Computed values

compound  space group  method  result
orthorhombic AgMgScSn  Pmmm, orthorhombic  r2SCAN meta-GGA  real permittivity ε′ at 633 nm 1.2; imaginary part of the dielectric function at 633 nm 19
monoclinic Sc₆SiTe₅  C2/m, monoclinic  r2SCAN meta-GGA  Sc 3d orbital occupancy per atom 1.9; mean energy of the filled scandium 3d states measured from the Fermi level -2.56 eV; Si 3p orbital occupancy per atom 3.4; mean energy of the filled silicon 3p states measured from the Fermi level -2.41 eV; Te 5s orbital occupancy per atom 1.7; mean energy of the filled tellurium 5s states measured from the Fermi level -12.48 eV
hexagonal BaCu₂Si  P6₃/mmc, hexagonal  r2SCAN meta-GGA  bulk modulus K 65 GPa
monoclinic Ba₃O₉Pa₂Sr  C2, monoclinic  r2SCAN meta-GGA  O 2p orbital occupancy per atom 4.9; occupied O 2p band centre relative to the VBM -1.59 eV
tetragonal Br₄CuTl₂  P4/mmm, tetragonal  r²SCAN+rVV10  Cu-site μ_spin magnitude (incl. SOC) 0.46 μ_B
Rb2CdI2Cl2  Ama2  r²SCAN+rVV10  density of states effective mass for electrons 0.47 m_e; N_c at 300 K 8.1e+18 per cm³; energy separation between the two lowest conduction bands 0.89 eV; hole mass 13 m_e; valence band DOS mass 12 m_e; effective density of states at the valence band edge at 300 K 1e+21 per cm³
trigonal AmF₆LiNi  P3̄1c, trigonal  r²SCAN+U  average electron effective mass 47.00 m_e
tetragonal Ga₃Pt₄Sr₂Ti  P4̄m2, tetragonal  r2SCAN meta-GGA  plasma frequency ω_p 2.12 eV; root mean square (RMS) electron velocity on the Fermi surface 3.04 ×10⁵ m/s; ρλ 37.5 ×10⁻¹⁶ Ω m²; lowest Drude plasma frequency 1.30 eV; largest principal value of ω_p 2.43 eV; ρλ product along the best axis 28.7 ×10⁻¹⁶ Ω m²